When a bilayer of HfSSe (S-Hf-Se from the bottom) in AbC AcB stacking (sites lettered from the bottom, anions in capitals) is calculated with optB86b-vdW (remark: not checked against measurements), the valence band maximum relative to the vacuum above is -5.816 eV and the conduction band minimum relative to the vacuum above is -5.189 eV.

When a 6-layer MoS2 polytype stacked AbA CaC BcB CaC AbA BcB (anion sites in capitals, lettered from the bottom) (sites lettered from the bottom, anions in capitals) is calculated with HSE06 on r²SCAN+rVV10 geometries (remark: not checked against measurements), the valence band maximum relative to the vacuum above (at Γ) is -5.831 eV, the share of the valence band maximum on layer 1 from the bottom is 2 %, the share of the valence band maximum on layer 2 from the bottom is 8 %, the share of the valence band maximum on layer 3 from the bottom is 16 %, the share of the valence band maximum on layer 4 from the bottom is 30 % and the share of the valence band maximum on layer 5 from the bottom is 34 %.